DFT results

- Hf2Ir2Au (space group P4/mbm): DFT-PBE density ρ 16.96 g/cm3, E_hull (compound itself excluded from the hull) 69 meV atom⁻¹, energy of cohesion 6.84 eV atom⁻¹, D(EF) 0.59 per eV per atom
- UO2Cl2 (space group I4/mmm): r²SCAN+rVV10 density ρ 4.68 g/cm3, energy of cohesion 5.42 eV atom⁻¹; vs experiment: UO2Cl2 (Pnma): density = 5.43 g/cm³
- ullmannite-type IrSbS: vdW-DF3-opt2 density ρ 10.26 g/cm3, E_hull (compound itself excluded from the hull) -101 meV atom⁻¹; vs experiment: density = 10.5 g/cm³ (tolovkite)
- intermetallic Pd5PtCu2 (space group P4/nmm, No. 129): DFT-r2SCAN density ρ 12.48 g/cm3, D(EF) 1.153 per eV per atom
- trilithium borate (Li3BO3) (space group P63/m, No. 176): DFT-r2SCAN density ρ 2.23 g/cm3, E_hull (compound itself excluded from the hull) 67 meV atom⁻¹, energy of cohesion 5.13 eV atom⁻¹
- AgRuF8 (space group P4/nmm): DFT-PBE density ρ 2.78 g/cm3, E_hull (compound itself excluded from the hull) 17 meV atom⁻¹, energy of cohesion 3.32 eV atom⁻¹, D(EF) 1.20 per eV per atom
- thallium copper tantalum sulfide (TlCuTa2S4) (space group P3m1, No. 156): r²SCAN+rVV10 density ρ 8.54 g/cm3, E_hull (compound itself excluded from the hull) 31 meV atom⁻¹, energy of cohesion 5.41 eV atom⁻¹, D(EF) 0.23 per eV per atom
- intermetallic Ti3Co5Al3 (space group P3m1, No. 156): DFT-PBE density ρ 5.98 g/cm3, E_hull (compound itself excluded from the hull) 19 meV atom⁻¹, energy of cohesion 5.24 eV atom⁻¹